With r²SCAN, we obtain for neutral V_Pd in intermetallic Pd6AuIn8 (R-3) (30-atom cell, chemical potentials of the pure elements) a formation energy E_f of 1.38 eV.
Calculations on neutral Rh_Al in intermetallic Ca2RhAl3 (R-3m) (24-atom cell, chemical potentials of the pure elements) with HSE (remark: doubtful: it includes the strain energy of another functional's geometry) yield a formation energy E_f of -0.80 eV.
Calculations on neutral V_Y in YPt6B2 (yttrium platinum boride) (P6/mmm) (54-atom cell, chemical potentials of the pure elements) with HSE (remark: doubtful: it includes the strain energy of another functional's geometry) yield a formation energy E_f of 5.74 eV.
Calculations on neutral V_Pd (site 4 of 6) in intermetallic Pd15AgSn4 (P4/mmm) (40-atom cell, chemical potentials of the pure elements) with GGA-PBEsol yield a formation energy E_f of 1.40 eV.
With optB88-vdW, we obtain for a neutral Mn vacancy (site 2 of 2) in Mn6IrCo (P-6m2) (24-atom cell, from the pure elements) (remark: doubtful: it includes the strain energy of another functional's geometry) a formation energy E_f of 2.32 eV.
Calculations on neutral H_i in intermetallic Nb14MoIn (P4/mmm) (32-atom cell, chemical potentials of the pure elements) with MACE-MPA-0 (machine-learned potential) yield a formation energy E_f of -0.57 eV.
Calculations on neutral N_i in intermetallic RhCu7 (Fm-3m) (in the rhodium-rich limit, using a cell of 32 atoms) with GGA-PBEsol yield a formation energy E_f of 1.42 eV.
Calculations on a neutral Mg vacancy in MgZrPdZn (F-43m) (32-atom cell, from the pure elements) with OFR2 (remark: doubtful: it includes the strain energy of another functional's geometry) yield a formation energy E_f of 2.47 eV.
With r²SCAN, we obtain for a neutral Pt-on-Al antisite (site 4 of 4) in TiWPt2Al4 (Pmm2) (32-atom cell, from the pure elements) a formation energy E_f of 0.60 eV.
With PET-MAD-S 1.6+D3(BJ) (machine-learned potential), we obtain for neutral V_Ga (site 2 of 3) in InGa3Sb4 (indium gallium antimonide) (Pm) (32-atom cell, chemical potentials of the pure elements) a formation energy E_f of 2.33 eV.
Calculations on neutral v_F (3-fold site) in V2OF4 (P-1) (28-atom cell, chemical potentials of the pure elements) with r2SCAN+D3(BJ) yield a formation energy E_f of 6.19 eV.
Calculations on neutral V_Zr in HfZrO4 (hafnium zirconium oxide) (I41/a) (24-atom cell, chemical potentials of the pure elements) with GGA-PBEsol (remark: doubtful) yield a formation energy E_f of 16.66 eV.
With r²SCAN, we obtain for a neutral In vacancy in InGaTe3 (P1) (30-atom cell, from the pure elements) a formation energy E_f of 1.97 eV.
With GGA-PBEsol, we obtain for neutral Sn_Mg in Mg2YSnN (magnesium yttrium tin nitride) (P4/mmm) (30-atom cell, chemical potentials of the pure elements) a formation energy E_f of 2.01 eV.
Calculations on neutral Lu_i in Lu4Rh7Ge6 (lutetium rhodium germanide) (Im-3m) (34-atom cell, chemical potentials of the pure elements) with MS1 (remark: doubtful: it includes the strain energy of another functional's geometry) yield a formation energy E_f of 4.04 eV.
Calculations on neutral Ag_In in In3AgAuPtY3 (P3) (27-atom cell, chemical potentials of the pure elements) with GGA-PBEsol yield a formation energy E_f of 0.63 eV.
With GGA-PBEsol, we obtain for neutral Ga_In in InGa2As3 (indium gallium arsenide) (Pmm2) (24-atom cell, chemical potentials of the pure elements) a formation energy E_f of -0.26 eV.
With PET-OMat-S (machine-learned potential), we obtain for neutral V_Se (site 3 of 4) in RbCrSnSe4 (rubidium chromium tin selenide) (Pm) (28-atom cell, chemical potentials of the pure elements) a formation energy E_f of 1.98 eV.
Calculations on neutral He_i in GaAgBr2I2 (P1) (30-atom cell, chemical potentials of the pure elements) with r²SCAN yield a formation energy E_f of 0.18 eV.
With r2SCAN+rVV10, we obtain for neutral V_Pd (11-fold site) in intermetallic NbPd5Zn (P4/mmm) (28-atom cell, chemical potentials of the pure elements) a formation energy E_f of 2.03 eV.
Calculations on neutral P_Ga (site 5 of 6) in AlGa6P6As (R3m) (42-atom cell, chemical potentials of the pure elements) with GGA-PBEsol yield a formation energy E_f of 2.69 eV.
With PET-MAD-S 1.6 (machine-learned potential), we obtain for a neutral Hf-on-Ti antisite in Hf2Ti2VN5 (R-3m) (40-atom cell, from the pure elements) a formation energy E_f of 0.09 eV.
With GGA-PBEsol, we obtain for a neutral Ga vacancy in NaIn2GaI4 (P2/m) (32-atom cell, from the pure elements) a formation energy E_f of 0.36 eV.
Calculations on a neutral Zn vacancy (site 2 of 3) in MgAu6Zn5 (C2/m) (24-atom cell, from the pure elements) with GGA-PBEsol yield a formation energy E_f of 0.67 eV.